Calculated properties

compound	symmetry	case	theory	remark	result
CuPt-ordered InGaAs2	-	(11-20) surface, film 12.5 angstroms in thickness	DFT-r2SCAN	-	electron affinity 4.05 eV
Zn4SSeTe2	P3m1	-	DFT-PBE	-	lattice constant a 4.162 Å; lattice constant c 13.60 Å
TaPbSe2	P-6m2	(11-20) surface, 8.5 Å film	DFT (LDA)	doubtful	density of states within about 0.2 eV of the Fermi level 0.333 states/eV per atom
tetragonal NaMgAs	#129	neutral missing magnesium atom (v(Mg)), 48 atoms per supercell, pure elements as reference	DFT-r2SCAN	-	formation energy 3.44 eV